Task: estimate the DD-PBE0 on HSE06 geometries result for an Os-for-Si substitution (OsSi) in low quartz (SiO₂) (charge -1, spin 3/2, about C2 symmetry, nucleus: O with 1 Si at 1.60 Å and 1 Os at 1.94 Å, 1.94 Å from the atom with the most spin, mean of 2 alike) (remark: the sign means little, as η is near 1).
Answer: electric quadrupole interaction constant eQV_zz/h of O-17 -3.99 MHz

Task: estimate the r²SCAN on HSE06 geometries result for the Cl–F complex (Cl_O–Fᵢ) in monoclinic ZrO₂ (charge +1, spin 1/2, on the O site with 3 Zr at a mean 2.09 Å, about C1 symmetry, nucleus: O with 4 Zr at 2.17 to 2.26 Å, 2.66 Å from the atom with the most spin) (remark: this charge is never the stable one).
Answer: electric quadrupole interaction constant eQV_zz/h of O-17 -0.80 MHz and spin-up minus spin-down electron count in the atom's Voronoi cell 0.026 electrons

Q: What does r²SCAN on HSE06 geometries give for a Ru-for-Zn substitution (RuZn) in wurtzite ZnO [P6₃mc, No. 186] (charge 0, spin 2, about Cs symmetry, nucleus: O with 3 Zn at 1.95 to 1.96 Å and 1 Ru at 2.19 Å, 2.19 Å from the atom with the most spin, mean of 2 alike)?
A: The electric quadrupole interaction constant eQV_zz/h of O-17 is -0.89 MHz and the spin-up minus spin-down electron count in the atom's Voronoi cell is 0.135 electrons.

Q: What does r²SCAN on HSE06 geometries give for Ir on Ti's site in tetragonal SrTiO3 [I4/mcm] (charge +2, spin 3/2, about C1 symmetry, nucleus: O with 1 Ir at 1.91 Å, 1 Ti at 2.08 Å and 2 Sr at 2.68 to 2.77 Å, 1.91 Å from the atom with the most spin, mean of 2 alike) (remark: some of the distortion may be the host's own)?
A: The electric quadrupole interaction constant eQV_zz/h of O-17 is -4.92 MHz and the spin-up minus spin-down electron count in the atom's Voronoi cell is 0.197 electrons.

Task: estimate the r²SCAN on HSE06 geometries result for the S–Si complex (SO–SiHf) in monoclinic HfO₂ (charge -1, spin 1/2, on the O site with 4 Hf at a mean 2.20 Å, about C1 symmetry, nucleus: O with 1 Si at 1.66 Å and 2 Hf at 2.10 to 2.19 Å, 1.66 Å from the atom with the most spin) (remark: this charge is never the stable one).
Answer: electric quadrupole interaction constant eQV_zz/h of O-17 -3.08 MHz and spin-up minus spin-down electron count in the atom's Voronoi cell 0.032 electrons

Q: What does r²SCAN on HSE06 geometries give for the Ti–O complex (Ti_Si–Oᵢ) in 4H-SiC (4H polytype, charge -1, spin 1/2, on the quasi-cubic site of Si, about Cs symmetry, nucleus: O with 1 C at 1.40 Å, 1 Si at 1.62 Å and 1 Ti at 1.95 Å, part of the defect, 1.95 Å from the atom with the most spin) (remark: this charge is never the stable one; sensitive to the k-mesh)?
A: The electric quadrupole interaction constant eQV_zz/h of O-17 is -7.06 MHz and the spin-up minus spin-down electron count in the atom's Voronoi cell is 0.007 electrons.

Task: estimate the r²SCAN on HSE06 geometries result for the Cl–Cl complex (ClO–ClO) in α-Al₂O₃ (charge +1, spin 1/2, about C1 symmetry, nucleus: O with 4 Al at 1.84 to 1.97 Å, 2.63 Å from the atom with the most spin) (remark: this charge is never the stable one).
Answer: electric quadrupole interaction constant eQV_zz/h of O-17 1.93 MHz and spin-up minus spin-down electron count in the atom's Voronoi cell 0.094 electrons

Q: What does DD-PBE0 on HSE06 geometries give for a Sc-for-Hf substitution (ScHf) in HfSiO₄ [I4₁/amd, No. 141] (charge 0, spin 1/2, about C1 symmetry, nucleus: O with 1 Si at 1.63 Å, 1 Sc at 2.17 Å and 1 Hf at 2.20 Å, 2.62 Å from the atom with the most spin) (remark: a lower, rearranged state exists; the sign means little, as η is near 1)?
A: The electric quadrupole interaction constant eQV_zz/h of O-17 is 3.19 MHz.

Task: estimate the r²SCAN on HSE06 geometries result for the Ti–Zn complex (TiGa–ZnGa) in beta-Ga₂O₃ (charge +1, spin 1/2, on the Ga site with 4 O at a mean 1.84 Å and the Ga site with 6 O at a mean 2.00 Å, about C1 symmetry, nucleus: O with 3 Ga at 1.87 to 2.01 Å, 2.43 Å from the atom with the most spin).
Answer: electric quadrupole interaction constant eQV_zz/h of O-17 1.07 MHz and spin-up minus spin-down electron count in the atom's Voronoi cell 0.242 electrons

Task: estimate the r²SCAN on HSE06 geometries result for B on Mg's site next to Sc on Mg's site in MgO [Fm-3m] (charge +1, spin 1/2, about Cs symmetry, nucleus: O with 1 B at 1.53 Å and 5 Mg at 2.09 to 2.40 Å, 1.53 Å from the atom with the most spin, mean of 2 alike).
Answer: electric quadrupole interaction constant eQV_zz/h of O-17 -4.26 MHz and spin-up minus spin-down electron count in the atom's Voronoi cell 0.041 electrons

Task: estimate the PBEsol on HSE06 geometries result for Al on Hf's site next to Ti on Hf's site in HfZrO4 [Pc] (polar orthorhombic phase, Hf and Zr in alternate (001) planes, charge -2, spin 1/2, about C1 symmetry, nucleus: O with 2 Zr at 2.09 to 2.22 Å, 1 Al at 2.10 Å and 1 Ti at 2.12 Å, 2.12 Å from the atom with the most spin) (remark: the sign means little, as η is near 1).
Answer: electric quadrupole interaction constant eQV_zz/h of O-17 0.88 MHz

Task: estimate the r²SCAN on HSE06 geometries result for the La–H complex (La_Zr–Hᵢ) in ZrSiO₄ [I4₁/amd, No. 141] (charge +2, spin 1, about C1 symmetry, nucleus: O with 1 Si at 1.66 Å and 2 Zr at 2.23 to 2.31 Å, 7.93 Å from the atom with the most spin) (remark: the defect's images may have set the spin's place).
Answer: electric quadrupole interaction constant eQV_zz/h of O-17 -4.59 MHz and spin-up minus spin-down electron count in the atom's Voronoi cell 0.385 electrons